Simulation summary

amorphous form of Ga2O3, Ga atom (neighbours O at 1.78, 1.89 and 1.92 Å; nearest metal Ga at 2.97 Å; 1.65 Å from the defect) with the most spin in its sphere at an O vacancy (charge +1; the missing O was bonded to 4 Ga; nearest metals Ga at 1.7 Å, Ga at 2.1 Å, Ga at 2.2 Å, Ga at 2.3 Å and Ga at 3.3 Å) by LAK on r2SCAN geometries (remark: not checked against measurements; a learned potential made the glass; the isotropic part lacks core polarization; this form is never the stable one in HSE06) → ⁶⁹Ga Fermi-contact hyperfine constant 2861 MHz, smallest-magnitude principal value of the ⁶⁹Ga hyperfine tensor 2779 MHz, principal ⁶⁹Ga HFCC (middle in magnitude) 2780 MHz, principal ⁶⁹Ga HFCC (largest in magnitude) 3024 MHz
dissociative electron capture by FeF yielding Fe⁻ + F in the gas phase by r2SCAN-D4//ωB97X-D3(BJ) (remark: not checked against measurements; a ground state's spin is unsure) → thermodynamic threshold energy at 0 K 4.59 eV
an isolated pair of neutral Ar and Hf atoms, lowest electronic state found, spin-unrestricted by scalar-relativistic r2SCAN → number of spin-up minus spin-down electrons with the atoms 2.6 Å apart 2, number of spin-up minus spin-down electrons with the atoms 2.8 Å apart 2, number of spin-up minus spin-down electrons with the atoms 3 Å apart 2, number of spin-up minus spin-down electrons with the atoms 3.25 Å apart 2, number of spin-up minus spin-down electrons with the atoms 3.5 Å apart 2
diamond cubic Si in Fd-3m, Te on Si's site, charge +2, no free-carrier scattering, 1e20 defects/cm³ by HSE06 (partly with r2SCAN force constants) + T-matrix and Boltzmann transport (remark: the same calculation in r2SCAN missed its lab check on dopants that give free carriers) → lattice thermal conductivity at 300 K with a boundary scattering length of 20 nm 13.6 W/m-K, lattice thermal conductivity at 300 K with a boundary scattering length of 100 nm 25.4 W/m-K, lattice thermal conductivity at 300 K with a boundary scattering length of 1000 nm 37.7 W/m-K